## N6Ta5 (space group #193), platinum-for-tantalum substitution (PtTa), most favorable crystallographically distinct site
RPBE on r2SCAN geometries results
remark: not checked against measurements
heat of solution of platinum (references: bulk Pt and bulk Ta): 4.17 eV

## CrO2Cl2 + SiH2Cl2 → CrO(SiH2ClO)Cl3 (addition, gas phase)
PBE0-D3(BJ)//ωB97X-D3(BJ) results
remark: not checked against measurements; part of the path wasn't followed, so the barrier may be higher
H(TS) − H(separated reactants) at 298 K on the singlet (S = 0) surface: 108.8 kJ/mol

## GaAl7N8 (space group Cm), P on Ga's site, an ordered alloy
HSE results
remark: the host's gap may be too narrow
E(0/2−) - E_VBM: 4.67 eV
E_CBM - E(0/2−): 0.56 eV

## SiO2 on 4H-SiC(11-20), Si atom (bonded to 4 O at 1.61 to 1.62 Å; 3.6 Å from the defect's centre; 3.3 Å into the amorphous SiO2 from the other interface) at interstitial C (charge 0; 4.7 Å into the amorphous SiO2 from the interface) in a stack
HSE06 ΔSCF results
remark: atoms' shifts narrowly missed their lab check; one small model of the interface; the frozen core made Si's shifts 12% too large in test molecules; includes this model's interface dipole
Si 2p binding energy shift with respect to the average in the interior of defect-free 4H-SiC: 2.48 eV

## interstitial H in the near-interface region of the Al2O3/Al0.25Ga0.75N(0001) system, z = 4.6 Å into the a-Al2O3 from interface 2, Al0.25Ga0.75N N face (000-1) against amorphous Al2O3, coordination 1 O (q = +1) and 1 Al (q = -1)
HSE results
remark: one site in one model; one charge is only metastable; its depth differs with its charge; this method missed its lab check; includes rebonding
ΔQ between the relaxed geometries of charge states +1 and 0: 3.9 amu^½ Å

## monoclinic ZrO2 (space group P21/c), As on O's site, on the O site with 3 Zr neighbours at a mean 2.09 Å, net spin 1 μB at charge 0 and 0 μB at charge -1
HISS results
remark: it has rearranged away from the named sites; one charge is never the lowest (negative U); the host also self-traps holes; such barriers missed their lab check, and real ones can be far lower
non-radiative hole-capture barrier by Marcus theory, starting from charge state -1: 2.40 eV

## Hf-substituted InP (F-43m, 3.12% Hf occupancy on the In site, 6.1×10²⁰ cm⁻³), neutral dopants in a periodic supercell, lattice constants fixed at the undoped r2SCAN+rVV10 values, without SOC
r²SCAN results
remark: not checked against measurements; dopant states pin the Fermi level, so the carrier count is an estimate
doping-induced valence band edge shift (aligned at the host cores): -0.102 eV
unfolded spectral weight of the valence band maximum: 92 %
VBM weight on Hf: 2.0 %
minority-spin VBM minus majority-spin VBM: 0.008 eV
host-core-aligned shift of the conduction band minimum (CBM) with doping: 0.046 eV
unfolded spectral weight of the conduction band minimum: 97 %

## reaction Ir(EtCp)(chd)* → Ir(cyclo[CH2CHCHCHCHCH])(EtCp)* + H* on Ir(111) precovered with 5.6 CO per nm², 1.61 nm² cell, chd: 1,3-cyclohexadiene
harmonic transition-state theory on RPBE//rev-vdW-DF2 results
remark: may be too fast, as any rise to the separated fragments isn't counted; the reactant is unbound in this method, so this means little
log10 kf(200 °C) in s⁻¹: 6.3
log10 kf(300 °C) in s⁻¹: 7.4
log10 kf(400 °C) in s⁻¹: 8.2

## bare Co(0001) surface, surface Co atom (bonded to 9 Co, and to Si of the adsorbate; 0.1 Å below the adsorbate-free surface's top heavy atom; one of 3 alike) beside reacted SiBr4 (split into BrSi (on Co) and 3 × Br (on Co)), θ = 1.19 nm⁻²
PBEsol ΔSCF on r2SCAN+rVV10 geometries results
remark: its lab check passed, but had no case like this; its calibration, in a metal, may not carry over; other products may be lower; about the mean of a spin-split line
Co 2p3/2 core-level binding energy (CLBE, Fermi-level reference, aligned to one measured peak): 778.30 eV

## non-crystalline In-Zn oxide of metal composition In:Zn = 1:5, Zn atom (bonded to 4 O; 3.24 Å from the defect) at an O vacancy holding one H (charge +1; as H on metal; the missing O was bonded to 4 Zn; nearest metals Zn at 1.9 Å, Zn at 2.0 Å, Zn at 2.0 Å, Zn at 2.6 Å and In at 3.0 Å)
LAK on r2SCAN geometries results
remark: such values missed their lab check; a learned potential made the glass; the sign means little, as η is near 1
⁶⁷Zn quadrupole coupling constant (C_Q): -15.8 MHz

## low-density amorphous InGaZnO4 (4.75 g/cm³), O atom (neighbours Ga at 1.85 Å (which has 4 O), In at 2.20 Å (4 O), In at 2.22 Å (5 O), In at 2.32 Å (4 O); 2.76 Å from the defect) at an O vacancy with one H 3.1 Å away (charge 0; as H on metal; the missing O was bonded to 1 In, 1 Ga and 1 Zn; the metals nearest to the vacant site are In at 1.7 Å, Zn at 2.2 Å, Zn at 3.2 Å, In at 3.4 Å and Ga at 3.4 Å)
r²SCAN results
remark: not checked against measurements; a learned potential made the glass; this form is never the stable one in HSE06
oxygen-17 isotropic hyperfine coupling (HFC): -52.2 MHz
smallest-magnitude principal value of the ¹⁷O hyperfine tensor: -43.4 MHz
¹⁷O hyperfine coupling Ayy (intermediate-magnitude principal value): -43.7 MHz
¹⁷O HFC tensor principal value of greatest magnitude: -69.5 MHz

## AlAs (F-43m) with Ge on 6.25% of the Al sites (1.4×10²¹ cm⁻³), periodic array of neutral dopants, at the undoped r2SCAN lattice, no spin-orbit coupling
LAK on r2SCAN geometries results
remark: not checked against measurements
magnetic moment per dopant atom: 0.96 μ_B
local spin moment m_Ge: 0.17 μ_B
magnetic moment on the atoms neighboring Ge: 0.25 μ_B

## a regular Si-O bond near the interface of HfO2 on Si(001), 0.1 Å into the Si from interface 2, the lower (001) face of Si against HfO2, total charge 0, reaction: Si-O + H2 → Si-H + H-O
RPBE results
remark: one path at one site in one model; not checked against measurements
activation energy of the forward reaction: 2.26 eV

## monoclinic HfO2(-111) hydroxylated to 2.3 bridged and 2.3 terminal OH groups/nm², adsorbed product of the step O-H* + AlMe3 → O-AlMe2* + CH4, θ = 0.76 nm⁻²
r2SCAN on r2SCAN+rVV10 geometries results
remark: the product may have lower forms
vacuum level (VL) shift due to the adsorbate, referenced to the adsorbate-free surface: 0.03 eV

## HfZrO4 (space group Pc), Si on Hf's site next to Si on Hf's site, polar orthorhombic phase, Hf and Zr in alternate (001) planes, charge 0, C1 symmetry
HSE06 at r2SCAN's lattice results
average distance of 3 O neighbors from the defect's Si having the shorter nearest-O distance, 96-site supercell with one k-point: 1.723 Å
average Si–O bond length over 3 neighbors, defect's Si with the longer nearest-O distance, 96-site supercell, single k-point: 1.732 Å

## non-crystalline In-Ga oxide of metal composition In:Ga = 3:1, Ga atom (bonded to 4 O; 3.46 Å from the defect) at an O vacancy holding one H (charge -1; as H on metal; the missing O was bonded to 2 In and 2 Ga; nearest metals Ga at 1.8 Å, In at 2.3 Å, In at 2.6 Å, Ga at 3.4 Å and Ga at 3.5 Å)
LAK on r2SCAN geometries results
remark: such values missed their lab check; a learned potential made the glass; the structure isn't a minimum in HSE06; it may ionize in a larger cell; metals trap two of the electrons, and in HSE06 such forms are almost never as stable as charge +1; includes a lasting rearrangement of the glass
⁷¹Ga NMR quadrupolar coupling parameter C_Q: -12.4 MHz

## Mo(C6H6)2 adsorbed on Mo/Si-terminated tetragonal MoSi2(110)
rev-vdW-DF2 results
ΔZPVE on adsorption: 0.02 eV
Bader charge on the adsorbate (net): 0.10 e
work-function difference between the surface with and without the adsorbate, one adsorbate per 1.61 nm²: -0.91 eV
highest-frequency harmonic mode of the adsorbate: 3093 cm-1

## anatase TiO2:V,N (1 V replacing Ti, 1 N replacing O, 16-formula-unit cell), most favorable arrangement found, cell and ions relaxed, space group Pm, axes referred to ideal anatase, a ≤ b
GGA-PBEsol results
remark: the same calculation in r2SCAN+rVV10 missed its lab check
frequency of the soft mode polarized along a: 234 cm-1
soft phonon frequency for polarization along b: 226 cm-1
wavenumber of the soft transverse optical phonon polarised along c: 326 cm-1
ratio of the soft-mode dielectric strength to the ionic permittivity along a: 0.77
fraction of the b-axis ionic permittivity due to the soft mode: 0.10
soft-mode fraction of the ionic dielectric tensor component ε_ion,cc: 0.56

## AlIr (space group #221), copper diffusing by the vacancy mechanism, replacing aluminum, with an aluminum-site vacancy as its partner
optB86b-vdW on r2SCAN geometries results
remark: the same calculation in r2SCAN missed its lab check; may not be converged with the cell's size; an upper bound
diffusion activation energy at constant vacancy concentration: 2.47 eV

## GaAs (space group F-43m), C on Ga's site at the Ga core of the perfect 60° dislocation, Burgers vector 1/2⟨110⟩, line along ⟨110⟩, glide plane (111), core structure: glide set, with a 5/7 ring and a single period, one defect per 16.0 Å of line
HSE06 on r2SCAN geometries results
remark: the same calculation in r2SCAN missed its lab check in Si
defect–dislocation interaction energy at EF = Eg/2 above the VBM, attraction counted as positive, charge 0 at the core and +1 in bulk: 1.82 eV
Eb to the dislocation (q = 0, Eb > 0 attractive): 2.34 eV
Eb to the dislocation (q = -1, Eb > 0 attractive): 2.79 eV

## amorphous In-Ga-Zn oxide (In:Ga:Zn = 10:1:1), O atom (bonded to 3 In and 1 Ga; 2.64 Å from the defect) at an O vacancy holding one H (charge +1; as H on metal; the missing O was bonded to 3 In and 1 Ga; nearest metals Ga at 1.8 Å, In at 2.2 Å, In at 2.5 Å, In at 2.8 Å and In at 3.6 Å)
r²SCAN results
remark: such values missed their lab check; a learned potential made the glass; the structure isn't a minimum in HSE06
¹⁷O quadrupolar coupling constant C_Q: -2.03 MHz
quadrupolar asymmetry parameter ηQ: 0.44

## bare hexagonal La2O3(0001), reaction La* + WCl6(g) → [1 W in La's place, with 3 Cl adsorbed]* + LaCl3(g) at a top La atom (originally bonded to 6 O), 1.20 nm² cell
r2SCAN+rVV10 results
remark: not checked against measurements
conversion reaction energy: -6.02 eV

## a-SiO2 (4.1 OH/nm²), band of the O-H stretch of hydrogen-bonded OH bonded to Si (one mode per cell) at the reacting site before the step O-H* + O-Ru(C5H5)* → (O)2Ru* + CpH (earlier: RuCp2 binds at O-H and loses Cp as CpH), supercell cross-section 1.5 nm²
r2SCAN+rVV10 results
remark: such values missed their lab check in r2SCAN+rVV10; one small patch, and a learned potential made the glass; rough for a hydrogen-bonded group
Morse-corrected vibrational frequency: 3266 cm-1

## zirconium silicate (space group #141), barium-for-silicon substitution (BaSi)
DD-RSH-CAM results
highest stable charge state: 3 e
minimum stable charge q_min: -2 e